First-principles data

At the an optimally tuned hybrid (PBE-based, with a spin-orbit correction) level, BaGe2P2 in P42mc shows an offset of the lowest direct gap above the band gap, calculated with the optimally tuned hybrid of 0.09 eV.
According to r2SCAN, Hf₂Ti₃C₄ in C2/m has an atomic volume of 12 Å^3/atom.
According to r2SCAN, the (111̄) surface plane of SrYCl₅ in C2/c has an E_vac − E_VBM of 7.8 eV.
According to r2SCAN+rVV10, the (101) surface plane of K₂TiO₃ in Cmcm has an E_surf of 0.7 J m⁻².